Calculated properties

[MACE-MPA-0 (machine-learned potential)] Au1 In1 O1 in Cmme, biaxially strained by -1.5% in the (001) plane: energy relative to the unstrained cell = 1.301 meV/atom, mean in-plane stress, positive in tension = -0.649 GPa
[MACE-MPA-0 (machine-learned potential)] Co3 Fe2 Ni3 in P-4m2, (001) biaxial strain, ε∥ = +2.25%, ε⊥ = 0: energy relative to the unstrained cell = 12.49 meV/atom, mean in-plane stress, positive in tension = 7.686 GPa
[DFT (PBEsol)] Sn3Ge4Se4Te3 in R3m, +2.4% biaxial strain in the (0001) plane: energy relative to the unstrained cell = 7.641 meV/atom, mean in-plane stress, positive in tension = 1.993 GPa
[GFN1-xTB (tight binding)] Al1 Ga5 N6 in Cm, biaxially strained by +1.6% in the (010) plane: energy relative to the unstrained cell = 3.971 meV/atom, mean in-plane stress, positive in tension = 3.018 GPa